Computed values

We ran GGA-PBEsol on rhombohedral BiInKCs in R3m, #160 (at 1 GPa) and found that its theoretical smallest direct gap is 0.804 eV. When Al4SnSiTe2 in I-4 (+1% biaxial strain in the (001) plane) is calculated with r²SCAN, the theoretical smallest direct gap is 1.263 eV. We ran MS-PBEl on rhombohedral FeMnBi3Sb3O14 in R-3m, #166 (remark: not the ground state) and found that its magnetic moment is 0.4 μB per atom. When Ba2RuZnN in P4/mmm is calculated with HSE, the density of states within about 0.2 eV of the Fermi level is 0.483 states/eV per atom, the shear modulus (Hill average) is 30.90 GPa, the Young's modulus (Hill average) is 78.87 GPa, the elastic constant C11 is 96.26 GPa, the elastic constant C12 is 12.64 GPa and the elastic constant C13 is 23.78 GPa. We ran HSE on rhombohedral FeKF6 in R-3, #148 and found that its hole mass (harmonic mean over directions) is 6.306 m_e and its largest spin moment on one atom is 2.788 μB. We ran vdW-DF3-opt1 on triclinic C14H12N2O4 in P-1, #2 (+1.6% biaxial strain in the (001) plane) and found that its theoretical smallest direct gap is 2.861 eV. We ran mBJ on rhombohedral Al7P4Sb3 in R3, #146 and found that its hole mass (harmonic mean over directions) is 0.396 m_e. We ran optB88-vdW on tetragonal Ga4P3As in I-42m, #121 and found that its theoretical smallest direct gap is 1.492 eV.